DFT results

compound & space group & system & theory & remark & result \\
\hline
addition channel of the gas-phase WOCl$_4$ + SiH$_4$ reaction leading to W(SiH$_3$)(OH)Cl$_4$ & - & - & transition-state theory with Eckart tunneling on PBE0-D3(BJ)//ωB97X-D3(BJ) & not checked against measurements; may be far slower at low pressure & log10 of the high-pressure-limit rate constant (cm³ molecule⁻¹ s⁻¹) at 100 °C -38.5; log10 of the high-pressure-limit rate constant (cm³ molecule⁻¹ s⁻¹) at 200 °C -33.3; log10 of the high-pressure-limit rate constant (cm³ molecule⁻¹ s⁻¹) at 300 °C -29.8; log10 of the high-pressure-limit rate constant (cm³ molecule⁻¹ s⁻¹) at 400 °C -27.2 \\
gas-phase reaction cyclo[C(CH2CH3)(SiI3)CHCHCHCH] → cyclo[C(CHCH3)CHCHCHCH] + SiHI3 & - & - & rev-vdW-DF2//PBE0-D3(BJ) & not checked against measurements & Δ$_r$H(298 K) 105.8 kJ/mol \\
Si$_2$Ti & Fddd, #70 & randomly distributed Ti vacancies, concentration 36% on the titanium sublattice, 11.9 per 100 sites overall, frozen ions, orientationally averaged & r²SCAN + Kubo-Greenwood on PBEsol geometries & not checked against measurements & ρ$_0$ 130 μΩ-cm; ρ$_{res}$/c (c = defect concentration) 11 μΩ cm per % of sites \\
OH-terminated m-HfO$_2$($\bar{1}$11) (terminal OH: 2.3 nm⁻², bridging OH: 2.3 nm⁻²) & - & surface O atom (bonded to 2 H and Hf; donating an H bond to O; level with the adsorbate-free surface's top heavy atom) beside reacted HfCl4 (split into Cl3Hf (on Hf and O) and Cl (on Hf)), adsorbed at an areal density of 0.76/nm² & PBEsol ΔSCF on r²SCAN+rVV10 geometries & its lab check passed, but had no case like this; other products may be lower & BE(O 1s) relative to E$_{vac}$ of the surface prior to adsorption (single-line experimental calibration) 538.62 eV; E$_B$(O 1s) − E$_B$(substrate O 1s) 3.27 eV \\